Calculated properties

With PBEsol, we obtain for H4FeO2Cl2 [C2/m] (+1% biaxial strain in the (010) plane) a longest Cl–X distance (X = first-shell neighbor) of 2.135 Å and a relative change in the (010) interplanar spacing of -0.915 %.

With PBE+D3(BJ), we obtain for HfZrCl8 [P2] (-1% biaxial strain in the (100) plane) a longest Cl–X distance (X = first-shell neighbor) of 2.672 Å and a relative change in the (100) interplanar spacing of 0.605 %.

With PBEsol, we obtain for CsCuCl3 (cesium copper trichloride) [C222_1, no. 20] (+1% biaxial strain in the (001) plane) a longest Cl–X distance (X = first-shell neighbor) of 2.345 Å and a relative change in the (001) interplanar spacing of -0.425 %.

With r2SCAN+D3(BJ), we obtain for ZrPtAs2Cl2 [P2/m] (at 1.5 GPa) a longest Cl–X distance (X = first-shell neighbor) of 2.551 Å and a volumetric strain of -2.736 %.

With PBE, we obtain for cryolite-type Na3ScCl6 (-1.6% biaxial strain in the (001) plane) a longest Cl–X distance (X = first-shell neighbor) of 3.044 Å and a relative change in the (001) interplanar spacing of 1.536 %.

With PBE+D3(BJ), we obtain for beta-rhenium tetrachloride [P2/c, no. 13] (-1% uniaxial strain along [001]) a longest Cl–X distance (X = first-shell neighbor) of 2.465 Å and a ⟨ε⊥⟩ of 0.259 %.

Calculations on Cs2Pb2Cl3Br3 [Cm] (-1.6% biaxial strain in the (100) plane) with LDA yield a longest Cl–X distance (X = first-shell neighbor) of 2.850 Å and a relative change in the (100) interplanar spacing of 1.778 %.

With PBE+D3(BJ), we obtain for ZrCl4 [P2/c] (-1% uniaxial strain along [100]) a longest Cl–X distance (X = first-shell neighbor) of 2.680 Å and a ⟨ε⊥⟩ of 0.288 %.

With PBE+D3(BJ), we obtain for SiAsCl [Ima2] (at 1.5 GPa) a longest Cl–X distance (X = first-shell neighbor) of 2.346 Å and a volumetric strain of -9.704 %.

With PBE, we obtain for CsInCl2 [Cmcm, no. 63] a longest Cl–X distance (X = first-shell neighbor) of 3.566 Å.